DFT results

DFT-r2SCAN gives ScRhIr₂B₂ (Cmmm) an electron occupation of the 2p subshell per boron atom of 2.5 and a DOS-weighted average of E − EF over occupied B 2p states of -5.41 eV.
r²SCAN+rVV10 predicts that Ni(O₂)₂(SO₄)₂ (P-1) has a logarithmic volume derivative of the magnetic moment of 0.47 and a bulk modulus (K) of 12.9 GPa.
r²SCAN with spin–orbit coupling gives CuScCl4 (C2/c) a spin-orbit-induced spin splitting in the valence band of 0.00 meV, a k-linear spin-splitting coefficient of the valence band of 0.00 eV Å, a CB spin splitting of 0.00 meV and a coefficient α of the linear-in-k spin splitting in the conduction band of 0.00 eV Å.
r²SCAN+U gives Sr₃Co₂O₄Cl₂ (I4/mmm) a C11 of 161 GPa, a C12 of 96.3 GPa, a C13 of 34.2 GPa, a C33 of 78.2 GPa, a C44 of 34.4 GPa and a C66 of 87.9 GPa.
r²SCAN+rVV10 predicts that C₃H₁₀Br₃NSn (P2₁) has an average electron effective mass of 0.85 m_e.
DFT-r2SCAN predicts that Sc₅CO₅ (C2/m) has an absorptive part of the interband relative permittivity at 3 eV of 3.3 and an absorptive part of the interband relative permittivity at 5 eV of 2.8.
DFT-r2SCAN gives Fe2Te3S (Pm) a V/N of 23.4 Å^3/atom.
DFT-r2SCAN predicts that WNi₂Ir (I-4m2) has an intraband plasma frequency of 4.60 eV, a Fermi-surface rms average of vF of 4.11 ×10⁵ m/s, an interconnect figure of merit ρλ of 10.4 ×10⁻¹⁶ Ω m², an ωp,min of 4.46 eV, an ωp,max of 4.86 eV and a ρλ along the most favorable axis of 8.86 ×10⁻¹⁶ Ω m².
DFT-r2SCAN predicts that the 193Ir nuclear gamma resonance (NGR) spectrum of RhIrGa₂ (Fm-3m) has a chemical isomer shift of Ir relative to iridium metal of -1.10 mm/s and a quadrupole splitting ΔEQ of Ir of 0.00 mm/s.
DFT-r2SCAN gives La₆IrAg₂ (P2₁/c) an electron occupation of the 4d subshell per silver atom of 9.7 and a DOS-weighted average of E − EF over occupied Ag 4d states of -5.27 eV.
DFT-r2SCAN predicts that Sr₈PdAu₂ (C2/m) has a C46 of 3.7 GPa.
r²SCAN shifted to the HSE06 gap predicts that Ce(PO4)Cl (C2/m) has a refractive index along the b axis at 589 nm of 2.15, an index of refraction at 589 nm for light polarized 5° from the c-axis of 2.50 and a principal refractive index at 589 nm (axis close to the bc-plane normal) of 2.68.
DFT-r2SCAN predicts that Hf₃MoC₄ (R-3m) has a g(EF) of 0.21 per eV per atom.
DFT-r2SCAN predicts that RbNa₆BiO₆ (R-3m) has a Vzz at the O nucleus of 10.2 ×10²¹ V/m², a η of the EFG at O of 0.14, an absolute value of eQV_zz/h at the oxygen nucleus of 6.30 MHz and a highest pure quadrupole resonance frequency of oxygen of 1.88 MHz.
r²SCAN+U predicts that Bi₂ZnFeO₆ (P4mm) has an electron occupation of the 6s subshell per bismuth atom of 1.8, a DOS-weighted average of E − EF over occupied Bi 6s states of -8.83 eV, an electron occupation of the 6p subshell per bismuth atom of 1.3, a DOS-weighted average of E − EF over occupied Bi 6p states of -3.80 eV, an electron occupation of the 3d subshell per zinc atom of 9.9 and a DOS-weighted average of E − EF over occupied Zn 3d states of -4.88 eV.
DFT-r2SCAN predicts that CsYCdF₆ (Imma) has an a-axis hole effective mass of 1.0 m_e, a hole mass parallel to the c-axis of 15 m_e and a hole effective mass along the b axis of 24 m_e.
DFT-r2SCAN predicts that Cs₄PaO₅ (P-1) has an average Bader charge of Cs of 0.82 e, an average Bader charge of Pa of 2.87 e and an average Bader charge of O of -1.23 e.
DFT-r2SCAN gives MnRhPdAl (I-4m2) a manganese 3d density of states at the Fermi energy per eV per manganese atom of 0.092, a rhodium 4d density of states at the Fermi energy per eV per rhodium atom of 0.16, a palladium 4d density of states at the Fermi energy per eV per palladium atom of 0.081 and an aluminum 3p density of states at the Fermi energy per eV per aluminum atom of 0.19.
r²SCAN+rVV10 predicts that CsPuCl14 (C2) has an E_form of -1.00 eV per atom.
r²SCAN+U+rVV10 predicts that Na₃Tl₃FeBr₈ (C2/m) has a V/N of 31.3 Å^3/atom.
DFT-r2SCAN gives TiVMoGa (F-43m) an average Bader charge of Ti of 1.17 e, an average Bader charge of V of 0.65 e, an average Bader charge of Mo of -0.95 e and an average Bader charge of Ga of -0.88 e.
DFT-r2SCAN gives magnesium selenate (MgSeO₄) (Pnma) a C11 of 172 GPa, a C12 of 39.7 GPa, a C13 of 57.6 GPa, a C22 of 95.9 GPa, a C23 of 26.3 GPa and a C33 of 109 GPa.
DFT-r2SCAN gives Sc₃Zr (P-6m2) a V/N of 24.5 Å^3/atom.
DFT-r2SCAN gives ZnNbF₆ (P-1) a saturation magnetization of 0.11 T.
r²SCAN+rVV10 gives C15H10N4 (P-1) a V/N of 10.7 Å^3/atom.
DFT-r2SCAN predicts that CaZn₂In₂ (I4/mmm) has an absorptive part of the interband relative permittivity at 3 eV of 17 and an absorptive part of the interband relative permittivity at 5 eV of 3.9.
DFT-r2SCAN predicts that Mg₅Au₆Ga (Immm) has a C11 of 150 GPa, a C12 of 87.8 GPa, a C13 of 47.7 GPa, a C22 of 111 GPa, a C23 of 89.1 GPa and a C33 of 150 GPa.
DFT-r2SCAN predicts that Ti₄SiPN₂ (P-6m2) has a C11 of 296 GPa, a C12 of 115 GPa, a C13 of 141 GPa, a C33 of 379 GPa and a C44 of 170 GPa.
r²SCAN+rVV10 predicts that Ba₂GeBiAs (P2₁/m) has a g(EF) of 0.13 per eV per atom.
r²SCAN+rVV10 gives Ge2Te2Se (Cmc21) a density of 6.09 g/cc.
DFT-r2SCAN gives Ni₂PdAs (Cmcm) a minimum Ni–As interatomic distance of 2.31 Å and a minimum Pd–As interatomic distance of 2.47 Å.
DFT-r2SCAN predicts that Mg₂NiZn (Imm2) has a g(EF) of 0.37 per eV per atom.